DFT results

Q: What does r²SCAN+rVV10 give for the reaction Si-F + HF → Si-F + HF of one molecule with one Si-F bond in FSG dielectric (SiOF) with [F] = 7 at.% (Si₃₆F₈O₆₈) (at one 1.59 Å bond picked for a low product, with the attacked Si bonded to 1 F and 3 O, and the leaving F to 1 Si, before the molecule comes) (remark: the glass is a bond-switching model)?
A: The net atomic charge on the attacked Si (Bader) is 3.27 e and the partial charge (Bader) on the leaving F is -0.85 e.

Task: estimate the r²SCAN-D4/SMD//B3LYP-D4 result for the aqueous cleavage of the Si-O bond of Si(C3H7)(OH)2-OSiH3 (a cluster model of a low-k film or a silane's monolayer) by water (helped by H3PO4) (3 further explicit waters, etchant at 1 mol/L, an alternative to the lowest path found, direct path with no adduct) (remark: this method missed its lab check).
Answer: activation free energy at 25 °C (largest rise from the reactants or any earlier minimum) 89.7 kJ mol⁻¹

Task: estimate the PBEsol result for diffusion of the Al interstitial or interstitialcy along the Σ13 (510)[001] symmetric tilt grain boundary in diamond-cubic Si (q = +1) (remark: not checked against measurements; no finite-size charge correction; not relaxed in its magnetic state).
Answer: excess migration barrier over bulk for the easiest direction 0.21 eV

Q: What does RPBE//rev-vdW-DF2 give for N adatom on Si/Ti-terminated Ti₅Si₃(0001) (remark: the same calculation in rev-vdW-DF2 missed its lab check; the program warned about an electronic state)?
A: The ΔE_form (ref. NH₃(g) and H₂(g)) is -1.33 eV.